Simulation summary

compound & system & functional & remark & result \\
\hline
aqueous equilibrium [Ce(H2O)8]³⁺ + HPO4²⁻ ⇌ [Ce(HPO4)(H2O)8]⁺ & ligand, in any protonation state: phosphate & LC-ωPBE-D3(BJ)/SMD//B3LYP-D4 with no outer waters & the same calculation in ωB97M-V/SMD missed its lab check; the method's mean absolute error on like measurements is 8.8 log units & log10 of the stability constant at 25 °C 12.9 \\
aqueous-phase ligand substitution [Co(H$_2$O)$_6$]²⁺ + C$_2$H$_2$O$_2$S²⁻ → [Co(C$_2$H$_2$O$_2$S)(H$_2$O)$_4$] + 2 H$_2$O & ligand, in any protonation state: thioglycolate & ωB97M-V/C-PCM//B3LYP-D4 with no outer waters & the same calculation in ωB97M-V/SMD missed its lab check & log10 of the stability constant at 25 °C 24.0 \\
substitution of NH$_3$ for H$_2$O in aqueous [Ru(NH$_3$)$_3$(H$_2$O)$_3$]²⁺ to form [Ru(NH$_3$)$_4$(H$_2$O)$_2$]²⁺ & - & ωB97M-V/SMD//B3LYP-D4 with no outer waters & this method missed its lab check; the method's mean absolute error on like measurements is 8.1 log units & log10 of the stability constant at 25 °C 7.3; Δ$_r$G° at 25 °C -41.7 kJ/mol \\
substitution of CH$_4$N$_2$S for H$_2$O in aqueous [Co(H$_2$O)$_6$]²⁺ to form [Co(CH$_4$N$_2$S)(H$_2$O)$_5$]²⁺ & ligand, in any protonation state: thiourea & r²SCAN-D4/SMD//B3LYP-D4 with no outer waters & the same calculation in ωB97M-V/SMD missed its lab check; the method's mean absolute error on like measurements is 8.8 log units & log10 of the stability constant at 25 °C 1.1 \\
binding of the C$_5$H$_7$O$_2$⁻ anion to [Pb(H$_2$O)$_6$]²⁺ yielding [Pb(C$_5$H$_7$O$_2$)(H$_2$O)$_3$]⁺ + 3 H$_2$O in water & ligand, in any protonation state: acetylacetonate & ωB97M-V/C-PCM//B3LYP-D4 with no outer waters & the same calculation in ωB97M-V/SMD missed its lab check & log10 of the stability constant at 25 °C 19.4 \\
[Al(H$_2$O)$_6$]^3+ + C$_7$H$_3$NO$_4$^2- = [Al(C$_7$H$_3$NO$_4$)(H$_2$O)$_3$]^+ + 3 H$_2$O (aqueous) & ligand, in any protonation state: dipicolinate & r²SCAN-D4/SMD//B3LYP-D4 with no outer waters & the same calculation in ωB97M-V/SMD missed its lab check; the method's mean absolute error on like measurements is 8.8 log units & log10 of the stability constant at 25 °C 27.8 \\
[Ce(H$_2$O)$_8$]^3+ + C$_4$H$_4$O$_6$^2- = [Ce(C$_4$H$_4$O$_6$)(H$_2$O)$_6$]^+ + 2 H$_2$O (aqueous) & ligand, in any protonation state: L-tartrate & LC-ωPBE-D3(BJ)/SMD//B3LYP-D4 with no outer waters & the same calculation in ωB97M-V/SMD missed its lab check; the method's mean absolute error on like measurements is 8.8 log units & log10 of the stability constant at 25 °C 10.4 \\
substitution of C$_7$H$_6$N$_2$ for H$_2$O in aqueous [Zn(H$_2$O)$_6$]²⁺ to form [Zn(C$_7$H$_6$N$_2$)(H$_2$O)$_5$]²⁺ & ligand, in any protonation state: benzimidazole & ωB97M-V/SMD//B3LYP-D4 with no outer waters & this method missed its lab check; the method's mean absolute error on like measurements is 8.1 log units & log10 of the stability constant at 25 °C 2.3; Δ$_r$G° at 25 °C -13.0 kJ/mol \\
aqueous complexation reaction [Cr(H$_2$O)$_6$]³⁺ + C$_5$H$_7$O$_2$⁻ = [Cr(C$_5$H$_7$O$_2$)(H$_2$O)$_4$]²⁺ + 2 H$_2$O & ligand, in any protonation state: acetylacetonate & ωB97M-V/SMD//B3LYP-D4 with 12 explicit outer waters & this method missed its lab check; the method's mean absolute error on like measurements is 1.8 log units & log10 of the stability constant at 25 °C 14.3; Δ$_r$G° at 25 °C -81.8 kJ/mol \\
reaction [Al(H$_2$O)$_6$]³⁺ + CH$_3$O$_3$S⁻ ⇌ [Al(CH$_3$O$_3$S)(H$_2$O)$_5$]²⁺ + H$_2$O in aqueous solution & ligand, in any protonation state: methanesulfonate & ωB97M-V/SMD//B3LYP-D4 with 12 explicit outer waters & this method missed its lab check; the method's mean absolute error on like measurements is 1.8 log units & log10 of the stability constant at 25 °C 1.0; Δ$_r$G° at 25 °C -6.0 kJ/mol \\
ligand substitution in water ([Fe(C$_3$H$_2$O$_4$)(H$_2$O)$_4$]⁺ + C$_3$H$_2$O$_4$²⁻ ⇄ [Fe(C$_3$H$_2$O$_4$)$_2$(H$_2$O)$_2$]⁻ + 2 H$_2$O) & ligand, in any protonation state: malonate & r²SCAN-D4/SMD//B3LYP-D4 with no outer waters & the same calculation in ωB97M-V/SMD missed its lab check; the method's mean absolute error on like measurements is 8.8 log units & log10 of the stability constant at 25 °C 19.9 \\
formation of [Mn(C$_6$H$_5$O$_7$)(H$_2$O)$_4$]⁻ from [Mn(H$_2$O)$_6$]²⁺ and C$_6$H$_5$O$_7$³⁻ with release of 2 H$_2$O in aqueous solution & ligand, in any protonation state: citrate & ωB97M-V/SMD//B3LYP-D4 with no outer waters & this method missed its lab check; the method's mean absolute error on like measurements is 8.1 log units & log10 of the stability constant at 25 °C 14.7; Δ$_r$G° at 25 °C -83.9 kJ/mol \\
reaction [Co(H$_2$O)$_6$]³⁺ + NO$_3$⁻ ⇌ [Co(NO$_3$)(H$_2$O)$_5$]²⁺ + H$_2$O in aqueous solution & ligand, in any protonation state: nitrate & ωB97M-V/C-PCM//B3LYP-D4 with no outer waters & the same calculation in ωB97M-V/SMD missed its lab check & log10 of the stability constant at 25 °C 12.6 \\
anation of [AlF$_2$(H$_2$O)$_4$]⁺ by F⁻ to yield [AlF$_3$(H$_2$O)$_3$] and H$_2$O in aqueous medium & - & PBE0-D3(BJ)/SMD//B3LYP-D4 with no outer waters & the same calculation in ωB97M-V/SMD missed its lab check; the method's mean absolute error on like measurements is 8.8 log units & log10 of the stability constant at 25 °C 19.3 \\
aqueous-phase ligand substitution [Cu(H$_2$O)$_6$]²⁺ + HPO$_4$²⁻ → [Cu(HPO$_4$)(H$_2$O)$_4$] + 2 H$_2$O & ligand, in any protonation state: phosphate & r²SCAN-D4/SMD//B3LYP-D4 with no outer waters & the same calculation in ωB97M-V/SMD missed its lab check; the method's mean absolute error on like measurements is 8.8 log units & log10 of the stability constant at 25 °C 18.5 \\
replacement of H$_2$O by F⁻ in aqueous [ScF$_5$(H$_2$O)]²⁻ to form [ScF$_6$]³⁻ & - & PBE0-D3(BJ)/SMD//B3LYP-D4 with no outer waters & the same calculation in ωB97M-V/SMD missed its lab check; the method's mean absolute error on like measurements is 8.8 log units & log10 of the stability constant at 25 °C 7.1 \\
complexation equilibrium [Pt(H$_2$O)$_4$]²⁺ + NO$_3$⁻ ⇌ [Pt(NO$_3$)(H$_2$O)$_3$]⁺ + H$_2$O in water & ligand, in any protonation state: nitrate & PBE0-D3(BJ)/SMD//B3LYP-D4 with no outer waters & the same calculation in ωB97M-V/SMD missed its lab check; the method's mean absolute error on like measurements is 8.8 log units & log10 of the stability constant at 25 °C 5.2 \\
the aqueous equilibrium [Sn(H2O)5]²⁺ + C2H7NO ⇌ [Sn(C2H8NO)(OH)(H2O)3]²⁺ + H2O & ligand, in any protonation state: ethanolamine & ωB97M-V/C-PCM//B3LYP-D4 with no outer waters & the same calculation in ωB97M-V/SMD missed its lab check & log10 of the stability constant at 25 °C 11.2 \\
the aqueous equilibrium [PbCl2(H2O)] + Cl⁻ ⇌ [PbCl3]⁻ + H2O & - & PBE0-D3(BJ)/SMD//B3LYP-D4 with no outer waters & the same calculation in ωB97M-V/SMD missed its lab check; the method's mean absolute error on like measurements is 8.8 log units & log10 of the stability constant at 25 °C 7.5 \\
C$_2$H$_3$O$_2$⁻ binding to [Cu(H$_2$O)$_4$]⁺ in water to give [Cu(C$_2$H$_3$O$_2$)(H$_2$O)] with release of 3 H$_2$O & ligand, in any protonation state: acetate & ωB97M-V/SMD//B3LYP-D4 with 12 explicit outer waters plus a DLPNO-CCSD(T) correction found without them & the same calculation in ωB97M-V/SMD missed its lab check; the method's mean absolute error on like measurements is 2.3 log units & log10 of the stability constant at 25 °C 5.8 \\
the aqueous equilibrium [Zn(HO2)2(H2O)3] + HO2⁻ ⇌ [Zn(HO2)3(H2O)2]⁻ + H2O & ligand, in any protonation state: peroxide & r²SCAN-D4/SMD//B3LYP-D4 with 12 explicit outer waters & the same calculation in ωB97M-V/SMD missed its lab check; the method's mean absolute error on like measurements is 1.9 log units & log10 of the stability constant at 25 °C -1.7 \\
aqueous equilibrium [Sc(H2O)7]³⁺ + NH3 ⇌ [Sc(NH3)(H2O)7]³⁺ & - & PBE0-D3(BJ)/SMD//B3LYP-D4 with no outer waters & the same calculation in ωB97M-V/SMD missed its lab check; the method's mean absolute error on like measurements is 8.8 log units & log10 of the stability constant at 25 °C 1.5 \\
binding of SO$_4$²⁻ to [Ru(H$_2$O)$_6$]²⁺ yielding [Ru(SO$_4$)(H$_2$O)$_5$] + H$_2$O in aqueous solution & ligand, in any protonation state: sulfate & DLPNO-CCSD(T)/CBS//B3LYP-D4 plus ωB97M-V/SMD solvation with no outer waters & the same calculation in ωB97M-V/SMD missed its lab check; the method's mean absolute error on like measurements is 9.5 log units; a structure keeps a stray imaginary mode & log10 of the stability constant at 25 °C 12.5 \\
C$_2$H$_3$N$_3$ binding to [Fe(H$_2$O)$_6$]³⁺ in water (giving [Fe(C$_2$H$_3$N$_3$)(H$_2$O)$_5$]³⁺ + H$_2$O) & ligand, in any protonation state: 1,2,4-triazole & ωB97M-V/SMD//B3LYP-D4 with no outer waters & this method missed its lab check; the method's mean absolute error on like measurements is 8.1 log units & log10 of the stability constant at 25 °C 1.6; Δ$_r$G° at 25 °C -9.0 kJ/mol \\